InGaZnO$_4$ (amorphous), In atom (bonded to 5 O; 3.12 Å from the defect) at interstitial H (charge -1; as a hydroxyl; nearest metals Zn at 2.4 Å, Ga at 2.4 Å, Zn at 2.5 Å, In at 2.7 Å and In at 2.8 Å) / r²SCAN (remark: such values missed their lab check, which had only other elements; a learned potential made the glass; metals trap two of the electrons, and in HSE06 such forms are almost never as stable as charge +1) / ¹¹⁵In NMR quadrupolar coupling parameter C_Q 189 MHz / electric field gradient asymmetry parameter 0.49